formula  system  theory  remark  result
slab model of the monoclinic HfO$_2$ (111) surface (P21/c, free-standing, 5 cation layers)  bare slab subjected to a biaxial strain of -1.5%  LDA on r2SCAN+rVV10 geometries  not checked against measurements  γ$_{surf}$ (mean of both faces, relative to the equally strained crystal) 1.59 J/m2; energy with respect to strain-free monoclinic bulk (P21/c) 471.1 meV per cation; energy of the corresponding bulk at the same strain with respect to unstrained monoclinic (P21/c) bulk 2.7 meV per cation; unsigned vacuum potential jump ΔV$_{vac}$ between opposite faces 0.00 eV
amorphous In-Ga-Zn oxide (In:Ga:Zn = 1:2:1)  In atom (neighbours O at 2.04, 2.07, 2.12, 2.15 and 2.18 Å; nearest metal In at 3.14 Å; 2.37 Å from the defect) at an O vacancy (charge +2; the missing O was bonded to 2 In and 1 Ga; nearest metals In at 2.4 Å, Ga at 2.6 Å, Ga at 2.8 Å, In at 3.0 Å and Ga at 3.2 Å)  r²SCAN  such values missed their lab check, which had only other elements; a learned potential made the glass  C_Q(¹¹⁵In) -195 MHz; asymmetry parameter of the nuclear quadrupole interaction 0.84
gas-phase reaction Zn(OiPr)2 + H2S → Zn(OiPr)(SH) + iPrOH  -  transition-state theory on ωB97M-V//PBE0-D3(BJ)  not checked against measurements; the reactants first form a complex; the barrier from the reactants' complex may be much higher  log10 of the pseudo-first-order rate constant in s⁻¹ at 100 Pa of co-reactant and 200 °C 3.2; log10 of the pseudo-first-order rate constant in s⁻¹ at 100 Pa of co-reactant and 300 °C 3.0; log10 of the pseudo-first-order rate constant in s⁻¹ at 100 Pa of co-reactant and 400 °C 2.9
clean Si(001)-2×1, with one Sn atom just under the site  reaction SiH3CH3(g) → SiH2CH3* + H* (dissociative adsorption) at the two atoms of one dimer (bare Si and bare Si), 2.36 nm² cell  rev-vdW-DF2//r2SCAN+rVV10  r2SCAN+rVV10 missed its lab check on barriers  activation energy with respect to the adsorbed reactant 0.38 eV; relative energy of the transition state (zero = separated reactants) -0.17 eV; reverse activation barrier E$_a$(rev) 1.92 eV; overall energy barrier (largest rise from any state to a later one) 0.38 eV